We ran hybrid DFT (HSE06) on a V_O–H pair near the orthorhombic Hf₀.₅Zr₀.₅O₂(100)/amorphous Al₂O₃ heterointerface (a-Al₂O₃ side of interface 1, d = 0.0 Å) (remark: one site in one model; shallow levels aren't counted; the passivant doesn't stay bonded at the defect; its depth differs with its charge) and found that its lowest-formation-energy charge state at the VBM of orthorhombic Hf₀.₅Zr₀.₅O₂ is 3 e and its favoured charge state with the Fermi level at the conduction band edge of orthorhombic Hf₀.₅Zr₀.₅O₂ is -1 e.